Computed values

Task: estimate the r2SCAN result for Ba3Zr2Os2O12 (Pn-3m).
Answer: magnetic moment per atom 0.0 μB per atom

Q: What does r2SCAN give for OZr₃ (Cmmm, #65)?
A: The magnetic moment per atom is 0.0 μB per atom.

Task: estimate the r2SCAN result for Ge₄Li₃Mn₄Ni₄ (R3m, #160).
Answer: magnetic moment per atom 1.0 μB per atom

Q: What does PBE give for Ni₁₅Sc₃V₂ (R3̄m, #166)?
A: The magnetic moment per atom is 0.0 μB per atom.